crystal, space group, method, result
Al2Pt9Mn, P4/mmm, r²SCAN, site moments (Mn) 4.08 μB
BiEuO2I, P2_1/m, r²SCAN, site moments (Eu) 6.67 μB
PtPd3, I4/mmm, r²SCAN, site moments (Pt) 0.56 μB
Np2PH2Se, P-3m1, r²SCAN, site moments (Np) 3.03 μB; site moments (P) -0.17 μB; site moments (Se) -0.09 μB
C14H14Cl2CuN2O2, P-1, r²SCAN+rVV10, site moments (N) 0.05 μB; site moments (Cu) 0.62 μB; site moments (Cl) 0.09 μB
CeEuCr2O6, Imm2, r²SCAN+U, site moments (Ce) 0.63 μB; site moments (Eu) 6.23 μB
NiCr2PaO8, I-4m2, r²SCAN+U, site moments (Ni) -1.76 μB; site moments (Pa) 0.08 μB
Pd3EuS4, Pm-3n, r²SCAN, site moments (Eu) 6.53 μB
In2La2Sr, P4/mbm, r²SCAN, site moments (Sr) 0.10 μB; site moments (La) 0.14 μB
Fe8Mo3Sc, P3m1, r²SCAN, site moments (Sc) -0.39 μB
AgRuO4, I-4, r²SCAN, site moments (Ru) 0.41 μB; site moments (O) 0.08 μB
CsCm2F8, C2/m, r²SCAN, site moments (Cm) 6.04 μB
Sr5Zn, C2/m, r²SCAN, site moments (Zn) -0.05 μB
La2MgRhO6, P-1, r²SCAN, site moments (Rh) 0.51 μB
Sc2Ti3Ge4, P21/c, r²SCAN, site moments (Sc) 0.09 μB
LaY2Ir, Pnma, r²SCAN, site moments (La) 0.04 μB